According to r2SCAN+SOC, Al substituting for Sn in Hf4SnC2Bi (P-6m2) (1 in 4) (remark: doubtful) has a substitution energy of 0.19 eV. At the SCAN level, Br replacing O (next to 1 Ge and 2 Si) in ordered Ge0.5Si0.5O2 (Cmmm) (site fraction 1/16) (remark: doubtful: it includes the strain energy of another functional's geometry) shows a substitution energy of 8.06 eV.